Al8Ru (I4/mmm, No. 139) was studied in DFT (r2SCAN), where its lattice constant a equals 8.373 Å, its lattice constant c equals 3.906 Å, its density equals 3.844 g/cm³, its mean distance to the nearest neighbour equals 2.696 Å and its shortest distance between two atoms equals 2.670 Å.
Within DFT (r2SCAN), the (100) surface of Cs2OsCl5Br (I4mm) (10.9 Å film) is found to have a mean distance to the nearest neighbour of 2.637 Å, a distance between the film's outermost nuclei of 10.62 Å and a shortest distance between two atoms of 2.321 Å.
Within DFT (r2SCAN), the (11-20) CoPtGe surface (P3m1, No. 156) (film thickness 6.1 Å) is found to have a density of states within about 0.2 eV of the Fermi level of 0.583 states/eV per atom, a spin polarisation near the Fermi level of -34.15 % and a largest spin moment on one atom of 1.961 μB.
Mg at the Ge position (4-fold site) in titanite-type CaGe2O5 (C2/c, No. 15) (Mg doping level: 25%) was studied in HSEsol, where its calculated widest gap near the Fermi level equals 2.236 eV, its calculated gap between filled and empty levels equals 1.008 eV, its net spin moment of the cell equals 2 μB and its largest spin moment on one atom equals 0.638 μB.
Within hybrid DFT (HSE06), a (100)-oriented film of Bi2CaF8 (ca. 8 Å thick, in the ordered crystal's own setting, outermost F sites occupied by H) is found to have an ionization potential of 6.43 eV.
The neutral O interstitial in GaBa (R-3m, No. 166) (periodic cell with 28 atoms) was studied in DFT (PBEsol) (remark: doubtful: the moment doesn't fit the electron count, so bands are partly filled on this k-mesh), where its calculated gap between filled and empty levels equals 0.000 eV.
A neutral Cu antisite on the Al site in AlCuZr (P-6m2, No. 187) (periodic cell with 36 atoms) was studied in DFT (r2SCAN), where its density of states within about 0.4 eV of the Fermi level equals 0.632 states/eV per atom.
Within DFT (r2SCAN), Al3CoRh2 (P4/mmm, No. 123) is found to have a lattice constant a of 2.944 Å and a lattice constant c of 8.739 Å.
Within hybrid DFT (HSE06), the (110) surface of Sc4CoCu3 (P4/mmm) (11.2 Å film) (remark: doubtful: it includes the strain energy of another functional's geometry) is found to have a surface energy of 1.52 J/m2.
Au at the Co position in Pb3CoZr5 (P63/mcm, No. 193) (1/4 substitution) was studied in BEEF-vdW, where its density of states within about 0.4 eV of the Fermi level equals 0.856 states/eV per atom, its spin polarisation near the Fermi level equals 0.53 %, its net spin moment of the cell equals 1.752 μB and its largest spin moment on one atom equals 0.623 μB.
Within MACE-MPA-0 (machine-learned potential), a neutral Au-on-Sc antisite in Mg3Sc2Au2Zn (P-4m2) (32-atom cell, from the pure elements) is found to have a formation energy of 0.52 eV.
Na7Ag5Sb4O16 (P2) was studied in SevenNet-0 (machine-learned potential), where its bulk modulus equals 54 GPa.
H substituting for O (6-fold site) in BaNb4O6 (P4/mmm) (1 in 24) was studied in DFT (r2SCAN), where its substitution energy equals 4.25 eV.
Within BEEF-vdW, W at the Cr position in Au2Pd3Cr (C2/m, No. 12) (1/6 substitution) (remark: not the ground state; doubtful: it includes the strain energy of another functional's geometry) is found to have a substitution energy of 0.25 eV.
Within DFT (PBEsol), a (110)-oriented film of MnSc2Mg2S6 (~10 Å thick, indexed on the ordered crystal's axes) is found to have a lattice constant a of 6.326 Å, a lattice constant b of 6.336 Å, a mean distance to the nearest neighbour of 2.440 Å and a height between the outermost atoms of 9.987 Å.
Within hybrid DFT (HSE06), a (001)-oriented film of Ni2Co6Fe (~10 Å thick, indexed on the ordered crystal's axes) is found to have a calculated band gap of 0.00 eV.
HgKS (C2/m, No. 12) was studied in PET-OMAD-S (machine-learned potential) (remark: without LO-TO splitting), where its highest zone-center phonon equals 211 cm-1.
Within MACE-MPA-0 (machine-learned potential), IrCo7Ni2 (C2/m) (remark: without LO-TO splitting) is found to have a highest zone-center phonon of 252 cm-1.
Within PET-OMat-S+D3(BJ) (machine-learned potential), Hf substituting for Sc in ScCo (Pm-3m) (1 in 16) is found to have a substitution energy of -0.27 eV.
Within hybrid DFT (HSE06), P at the S position in Zn3MgSTe3 (Amm2, No. 38) (1/4 substitution) is found to have a calculated widest gap near the Fermi level of 1.558 eV and a calculated gap between filled and empty levels of 0.000 eV.
Within SOGGA, Bi at the Te position (next to 3 Cd and 1 Zn) in Zn4CdSe2Te3 (Cm, No. 8) (1/9 substitution) (remark: doubtful: it includes the strain energy of another functional's geometry) is found to have a substitution energy of 1.67 eV.
Within SevenNet-0 (machine-learned potential), AlTlLi2Se4 (C2, No. 5) is found to have a volume of 25.9 Å³/atom.
Hf at the Sc position (6-fold site) in IrSc2 (Fd-3m, No. 227) (1/16 substitution) was studied in DFT (PBEsol), where its substitution energy equals -0.15 eV.
Within MACE-MPA-0 (machine-learned potential), the (0 1 0) ZnHgS2 surface (Cm, No. 8) (film thickness 5.9 Å) is found to have a surface energy of 0.28 J/m2.